Computed values

Within r²SCAN+rVV10 with HSE06 band edges, antisite Mg on the Ag sublattice in AgMgGaSe3 (Cm) (Δμ at the growth limit of lowest defect ΔH_f) is found to have a ΔE_f(q = +1) with the Fermi energy at the VBM of -0.39 eV and a ΔE_f(q = 0) with the Fermi energy at the VBM of 0.88 eV.

The (10-11) surface of MgZnSnF6 (P312) (ending in F over F and Mg and, on the other side, ending in F over F and Zn) was studied in r2SCAN, where its surface energy γ̄ (mean of top and bottom surfaces) equals 0.31 J/m^2, its position of filled surface states above the valence band edge equals 0.31 eV and its average tensile surface stress (τ_11 + τ_22)/2 equals 0.5 N/m.

Zr6O11 (100) (Pmm2) (terminated by Zr2O4 (out of Zr3O6) over Zr3O5, from the bulk band edges) was studied in HSE06, where its electron affinity χ equals 1.96 eV.

Within r2SCAN, Cr(i) migration in 4H-silicon carbide (net charge 0) (remark: At the highest saddle the closed shell isn't the lowest electronic state; If the spin changes on the way, to 2 unpaired electrons, the barrier in r2SCAN in the smaller cell could be as low as 3.01 eV; If the spin changes on the way, to 4 unpaired electrons, the barrier in r2SCAN could be as low as 2.60 eV; If the spin changes on the way, to 4 unpaired electrons, the barrier in HSE06 could be as low as 2.50 eV) is found to have an energy barrier for migration within the (0 0 1) plane of 3.33 eV and an E_m (3D, upper bound) of 4.60 eV.

The (100) surface plane of ferruccite (sodium tetrafluoroborate) (terminated by F over NaBF2, from the bulk band edges) was studied in HSE06, where its ionisation energy equals 11.37 eV.

Interstitial O in YB3O6 (Ibam) (in the growth that favours it most) was studied in r²SCAN with HSE06 band edges (remark: further charges may be stable), where its ΔE_f(q = 0) with the Fermi energy at the VBM equals 3.00 eV, its ΔE_f(q = -1) with the Fermi energy at the VBM equals 4.58 eV and its ΔE_f(q = -2) with the Fermi energy at the VBM equals 6.78 eV.

Within r2SCAN, the (102) surface plane of bandylite (Cu[B(OH)4]Cl) (terminated by Cl (out of Cu2O2H2Cl2) over H (out of OH), O (out of BO), half a layer of H, half a layer of H, O, B (out of BO), O (out of OH), Cu2O2H2Cl (out of Cu2O2H2Cl2) and OH) is found to have a m_loc of the uppermost Cu sites of 0.69 μB.

Within HSE06, Ca4ZrTi3Si4O20 (01-1) (P-1) (terminated by O over O and Ca2Si2O2, from the bulk band edges) is found to have an electron affinity χ of 3.94 eV.

GeB2O5 (P1) was studied in HSE06, where its calculated monolayer band gap equals 7.17 eV.

Within HSE06, Hf3GeO8 (110) (P-43m) (terminated by HfGeO4 over 2 O, from the bulk band edges) is found to have an electron affinity χ of 1.70 eV.

Within r2SCAN, the Ba_Te–Te_Ba double antisite in BaW2TeO9 (P21) (charge: 0) (remark: ends as another defect, in which an exchanged atom lies far from the site that it was given) is found to have a formation energy of a close antisite pair of 1.76 eV.

Within r2SCAN, AgCu2SbSe4 (102) (I-42m) (terminated by 2 Se over AgCu2Sb) is found to have a surface energy of 0.30 J/m^2.